[DFT-HSE06] Sn₆GeO₈ (F-43m): computed E_gap = 2.28 eV
[an optimally tuned hybrid with spin-orbit coupling] Cu3VSe2S2 (Cmm2): computed E_gap = 1.91 eV
[an optimally tuned hybrid] cubic scandia (Ia-3): computed E_gap = 6.45 eV; vs measured: band gap 6.0 eV (approximate)
[DFT-HSE06] KNaCdO2 (C2/m): computed E_gap = 2.51 eV